First-principles data

When NbCoNiAl (space group F-43m) (at 1.5 GPa) is calculated with mBEEF, the net magnetic moment is 0.4 μB/atom.
We ran DFT (PBEsol) on SiSn (space group Pnnm, orthorhombic) and found that its shear modulus (Hill average) is 37.94 GPa, its Young's modulus (Hill average) is 94.54 GPa, its Poisson's ratio (Hill average) is 0.246, its Vickers hardness (empirical estimate) is 5.728 GPa, its longitudinal speed of sound in a polycrystal is 4.968 km/s and its transverse speed of sound in a polycrystal is 2.883 km/s.
We ran TM on zircon-type yttrium vanadate (-1.5% (001) biaxial strain) and found that its energy relative to the unstrained cell is 5.515 meV/atom and its mean in-plane stress, positive in tension is -4.137 GPa.
We ran DFT (PBEsol) on ZnO (space group F-43m) (remark: doubtful) and found that its mean lattice thermal conductivity at 300 K is 50.88 W/(m K) and its mean lattice thermal conductivity at 300 K with a single isotope of each element is 56.98 W/(m K). Experiment gives ZnO (wurtzite, P63mc) a thermal conductivity of 60 W/(m K) (300 K).
When the Nb-W-Mo compound Nb2WMo3 (space group Cmm2, orthorhombic) is calculated with DFT (r2SCAN), the lattice constant a is 3.188 Å, the lattice constant b is 4.534 Å, the lattice constant c is 13.61 Å, the density is 11.10 g/cm³ and the mean distance to the nearest neighbour is 2.728 Å.
When barium ruthenium iron selenide (BaRuFeSe6) (space group P312, trigonal) is calculated with PBEsol+SOC, the net magnetic moment is 0.2 μB/atom.
When the Ba-Mg-Pd-Zn compound BaMgPd2Zn2 (space group P-3m1, trigonal) (+1% (11-20) biaxial strain) is calculated with DFT (PBEsol), the volume is 21 Å³/atom.
When magnesium cadmium sulfide (MgCd2S3) (space group P-3m1, trigonal) (+4.5% (0001) biaxial strain) is calculated with DFT (r2SCAN), the volume is 21 Å³/atom.